Formula & Symmetry & Case & Method & Remark & Result \\
\hline
c-BN & - & complex of a substitutional Mg impurity at the B site and an interstitial H atom (Mg_B–H_i), charge +1, spin 1/2, about Cs symmetry, nucleus: N with 3 B at 1.52 Å and 1 Mg at 1.86 Å, with the most spin & DD-PBE0 on HSE06 geometries & probably depends on the cell's size; the sign means little, as η is near 1 & quadrupolar coupling constant CQ for nitrogen-14 0.16 MHz \\
the gas-phase abstraction Ru(cymene)(tmm) + CH3 → Ru(cyclo[C(CH(CH3)2)CHCHC(CH2)CHCH])(tmm) + CH4 & - & cymene: p-cymene, tmm: trimethylenemethane & PW6B95-D3(BJ)//ωB97X-D3(BJ) & the same calculation in ωB97M-V missed its lab check on activation energies & enthalpy of activation at 298 K (doublet pathway, from separated reactants) 34.5 kJ mol⁻¹ \\
one H2 molecule on free-standing pristine monolayer 1H-MoS2 & - & - & RPBE-D3(0) on r²SCAN+rVV10 geometries & r2SCAN+rVV10 missed its lab check on the few such cases measured & Ead at the equilibrium physisorption distance (negative means bound) -0.057 eV \\
bare tetragonal SrTiO3(001), SrO-ended & - & ordered monolayer of the phosphonic acid C8H19O3P (R-PO(OH)2 → RPO3H* + H*, R = octyl, H* on a surface anion), 3.3 molecules/nm², 1 per cell & BEEF-vdW on rev-vdW-DF2 geometries & this kind of calculation missed its lab check; such changes were mostly too negative & work function change upon coating (vacuum level shift, no band bending) 2.01 eV \\
first intermediate in the aqueous cleavage of the Si-N bond of Si(CH2SiH3)(OH)2-NHSiH3 (a cluster model of SiCN) by HO2⁻ (keeping its O-O bond) & - & 3 further explicit waters, etchant at 1 mol/L, associative path; at this point: adduct & B3LYP-D4/C-PCM & - & distance between the central Si and the leaving N 1.747 angstrom \\
Re & P63/mmc & free-standing 2.23 nm thick (0001) film, 10 atomic layers & r2SCAN & - & g(EF), electronic density of states per atom at the Fermi level 0.633 states/(eV atom) \\
H-covered Si(001)-2×1 with rebonded SB steps & - & reaction H* + H* → H2(g) (recombinative desorption) at the two atoms of the upper terrace's last dimer (Si-H and Ge-H), periodic surface cell, 4.73 nm² & HSE06-D3(BJ)//r²SCAN+rVV10 with a CCSD(T) cluster correction & r2SCAN+rVV10 missed its lab check on barriers & reaction barrier 2.43 eV; reverse barrier height with respect to the products in their adsorbed state 0.69 eV \\
cubic C & Fd-3m & complex of a substitutional Be dopant and a substitutional O dopant (Be_C–O_C), Q = +1, S = 1/2, point group ~Cs & PBEsol on HSE06 geometries & - & N↑ − N↓ summed over all Be atoms 0.10 electrons; N↑ − N↓ summed over all C atoms 0.90 electrons; N↑ − N↓ summed over all O atoms 0.01 electrons \\
tetragonal ordered Mg0.5Zn0.5Se & P-4m2 & interstitial Al atom (Al_i), ordered phase of the alloy & r²SCAN+rVV10 & - & Q_Bader(Al), q = +3 2.25 e; Q_Bader(Al), q = +1 0.74 e; Q_Bader(Al), q = 0 1.24 e; Q_Bader(Al), q = -1 0.93 e \\
adsorbate-free Co(0001) & - & Al atom (bonded to 3 Cl, and to Co of the surface) of intact adsorbed AlCl3, adsorbate coverage of 1.19 per nm² & r²SCAN+rVV10 & at best metastable, as a reacted form is lower & bond length d(Al-Cl) 2.19 angstrom; length of the Al-Co bond to the substrate 2.28 angstrom; vertical offset Δz from the highest non-H atom of the pre-adsorption surface 2.1 angstrom \\
gaseous Co(SiClF2)(tmeda)Cl & - & tmeda: tetramethylethylenediamine & PBE0-D3(BJ)//ωB97X-D3(BJ) & - & ΔE(doublet − quartet) 51.5 kJ mol⁻¹ \\
SnF4(001) & - & ligand transfer F* + AlCl2(CH3) → Cl* + AlFCl(CH3), which hands Cl to a top Sn atom (originally bonded to 6 F), 1.65 nm² cell & ωB97M-V//r²SCAN+rVV10 & not checked against measurements & E_ads before reaction (negative = bound) -1.25 eV; ΔE_rxn (separated reactants → separated products) -0.60 eV; energy of reaction from the isolated reactants to the adsorbed products, without desorption -1.69 eV; E_des of the gaseous product 1.09 eV \\